At the DFT (r2SCAN) level, an O atom (bonded to 2 In and 2 Zn; 2.62 Å from the defect) at an O vacancy (charge 0; the missing O was bonded to 2 In and 1 Ga; nearest metals Ga at 1.4 Å, In at 1.7 Å, In at 2.3 Å, Ga at 3.3 Å and Zn at 3.8 Å) in amorphous InGaZnO₄ with a low mass density of 4.75 g cm⁻³ (remark: not checked against measurements; a learned potential made the glass; with the core hole its sign may differ) shows an initial-state ΔBE(O 1s) vs. the O mean in the defect-free film of 0.00 eV and an initial-state O 1s core-level binding energy shift relative to the same atom in the defect-free structure of 0.30 eV.